DFT results

PBEsol+DMFT at 600 K with a fixed double counting, paramagnetic predicts that VMo2 (space group C2/m) has an energy gap from paramagnetic DMFT of 0.0 eV, a DMFT mass enhancement 1/Z of 1.10, an electronic specific heat coefficient γ per formula unit from dynamical mean-field theory of 4.4 mJ/(mol K²), a largest equal-time local moment ⟨m_z²⟩^(1/2) from dynamical mean-field theory (DMFT) of 1.83 Bohr magnetons and a largest long-time local moment (z component, paramagnetic DMFT) of 0.10 Bohr magnetons.

r2SCAN+rVV10 predicts that AlGe5Bi2 (space group Pmm2) has an atomic volume of 24.1 Å³ per atom.

r2SCAN+rVV10 gives PtMoTe4 (space group P21/m) (remark: the magnetic order is undecided) a maximum local magnetic moment of 0.23 Bohr magnetons, a spontaneous magnetization of 0.00 T, a magnitude of the spin polarization at the Fermi level of 0.00 % and a lowest energy among non-FM spin configurations, referenced to FM of -1.1 meV per magnetic atom.

DFT (r2SCAN) predicts that LiNbO3-type MnSnO3 has a crystallographic density Dx of 6.27 g/cm³, an E_compound − E_competing phases of 42 meV/atom and a crystal binding energy relative to isolated atoms of 4.87 eV per atom.